When the attack of H2SO4(aq) that breaks the Si–N bond of Si(NHSiH3)2(OH)-NHSiH3 (a cluster representing silicon nitride) (3 extra explicit H2O, [preassociated etchant] = 1 M, associative mechanism) is calculated with ωB97M-V/SMD//B3LYP-D4 (remark: this method missed its lab check), the ΔG(TS3, Si–N cleavage) vs. separated reactants at 25 °C is 7.6 kJ mol⁻¹ and the ΔGPC relative to isolated reactants (T = 25 °C) is -43.2 kJ mol⁻¹.